First-principles data

| compound | symmetry | case | theory | remark | result |
|---|---|---|---|---|---|
| WReSeS3 | - | two-dimensional crystal, uniaxial strain of -2% parallel to the shortest primitive vector | TASK | - | DOS within ~0.2 eV of E_F 0.447 states/eV per atom |
| Mo2NbGe2 | P4/mbm | - | LDA | doubtful | DOS within ~0.2 eV of E_F 0.867 states/eV per atom |
| Lu2GeSe | R-3m | - | r2SCAN-L | - | DOS within ~0.2 eV of E_F 0.142 states/eV per atom |
| La4Pd5In | P4/mmm | - | r2SCAN-L | - | DOS within ~0.2 eV of E_F 0.751 states/eV per atom |
| TiMnTe4 | C2/m | external pressure of 4 GPa | optB88-vdW | - | DOS within ~0.2 eV of E_F 0.484 states/eV per atom; near-E_F spin polarization 38.37 %; maximum local spin moment 3.149 Bohr magnetons |
| NbMoCr3C2 | Cm | uniaxially strained by +2% along [001] | HSEsol | doubtful: the average over energy may be far from the value at the Fermi level itself, and can even change the other way | DOS within ~0.2 eV of E_F 0.436 states/eV per atom |
| SnHfMoS6 | P3m1 | external pressure of 6 GPa | r2SCAN+rVV10 | - | DOS within ~0.2 eV of E_F 0.181 states/eV per atom |
| Ba2Zn2GeSn | P-6m2 | -3% uniaxial strain along [0001] | TASK | - | DOS within ~0.2 eV of E_F 0.098 states/eV per atom |
| Ti4NiRh | P4/mmm | -2% (001) biaxial strain | WC | doubtful: the average over energy may be far from the value at the Fermi level itself, and can even change the other way | DOS within ~0.2 eV of E_F 0.708 states/eV per atom |
| TaCu5 | P-62m | +3% uniaxial strain along [0001] | GGA-PBEsol | - | DOS within ~0.2 eV of E_F 0.386 states/eV per atom; strain energy per atom 8.067 meV per atom; uniaxial stress (tension positive) 7.209 GPa |
| Nb | Im-3m | +5.4% shear strain between [110] and [001] | LDA | - | DOS within ~0.2 eV of E_F 1.465 states/eV per atom; average band velocity magnitude at E_F 5.744 10⁵ m/s |
| CaIr2Sn7 | I4/mmm | - | GGA-PBEsol | - | DOS within ~0.2 eV of E_F 0.433 states/eV per atom |
| Mo2IrPt5 | Amm2 | +2% (001) biaxial strain | LDA | - | DOS within ~0.2 eV of E_F 0.780 states/eV per atom |
| Hf3Nb2N5 | C2/m | - | r²SCAN | - | DOS within ~0.2 eV of E_F 0.283 states/eV per atom |
| MgCu3 | Pmmn | - | GGA-PBEsol | - | DOS within ~0.2 eV of E_F 0.285 states/eV per atom |
| Ba2IrCuO6 | Fm-3m | - | GGA-PBEsol | - | DOS within ~0.2 eV of E_F 1.213 states/eV per atom |
| Sc4S3 | R-3m | - | r2SCAN+rVV10 | - | DOS within ~0.2 eV of E_F 0.551 states/eV per atom |
| In2S2Te | R3m | uniaxially strained by -2.25% along [0001] | rev-vdW-DF2 | - | DOS within ~0.2 eV of E_F 0.279 states/eV per atom; strain energy per atom 1.446 meV per atom; uniaxial stress (tension positive) -0.740 GPa |
| rock-salt InTe | - | uniaxially strained by +1.2% along [111] | r²SCAN | - | DOS within ~0.2 eV of E_F 0.483 states/eV per atom; average band velocity magnitude at E_F 9.416 10⁵ m/s; strain energy per atom 0.588 meV per atom; uniaxial stress (tension positive) 0.513 GPa |
| Ag2Cd2InGa | Pm | (001)-plane biaxial strain: +3.6%, cell clamped out of plane | GGA-PBEsol | - | DOS within ~0.2 eV of E_F 0.321 states/eV per atom; strain energy per atom 19.99 meV per atom; mean in-plane stress σ_∥ (positive = tensile) 4.112 GPa |
| MnCoAl | I4mm | - | PBEsol+SOC | - | DOS within ~0.2 eV of E_F 0.995 states/eV per atom; maximum local spin moment 2.029 Bohr magnetons; maximum on-site orbital magnetic moment (absolute value) 0.028 Bohr magnetons |
| tetra-auricupride (AuCu) | - | -4.5% (100) biaxial strain | HLE17 | - | DOS within ~0.2 eV of E_F 0.239 states/eV per atom; average band velocity magnitude at E_F 13.23 10⁵ m/s |
| Sc4C3P | R-3m | - | r2SCAN+SOC | - | DOS within ~0.2 eV of E_F 0.550 states/eV per atom |
| LiGa3 | Cmmm | on the lattice of ZnGa3 | GGA-PBEsol | - | DOS within ~0.2 eV of E_F 0.334 states/eV per atom; average band velocity magnitude at E_F 11.71 10⁵ m/s |
| TaIr3 | I4/mmm | - | GGA-PBEsol | - | DOS within ~0.2 eV of E_F 0.547 states/eV per atom; Voigt–Reuss–Hill shear modulus 213.1 GPa; Young's modulus (Voigt–Reuss–Hill average) 531.8 GPa; ΔE (vs. Pm-3m phase) 73.96 meV per atom; Hill-averaged Poisson ratio 0.248; longitudinal sound velocity v_l (polycrystalline) 5.449 km/s |
| PtNi4 | I4/m | +2.4% biaxial strain in the (001) plane, other dimensions held | PBEsol+SOC | - | DOS within ~0.2 eV of E_F 1.640 states/eV per atom; maximum local spin moment 0.637 Bohr magnetons; maximum on-site orbital magnetic moment (absolute value) 0.110 Bohr magnetons |
| FeMnPt4Ni4 | P4mm | - | HSE06 | not the ground state | DOS within ~0.2 eV of E_F 0.330 states/eV per atom; near-E_F spin polarization -37.73 %; maximum local spin moment 4.352 Bohr magnetons |
| Sc3VRu4 | R-3m | - | GGA-PBEsol | - | DOS within ~0.2 eV of E_F 0.578 states/eV per atom |
| Al4N2AsSb | P3m1 | external pressure of 20 GPa | GGA-PBEsol | - | DOS within ~0.2 eV of E_F 0.239 states/eV per atom |
| Zr5Se4 | I4/m | - | LDA | - | DOS within ~0.2 eV of E_F 0.678 states/eV per atom |
| TiVB2 | Pmc21 | - | GGA-PBEsol | - | DOS within ~0.2 eV of E_F 0.429 states/eV per atom |
| NbGeAs | P4/nmm | - | vdW-DF-C09 | - | DOS within ~0.2 eV of E_F 0.322 states/eV per atom |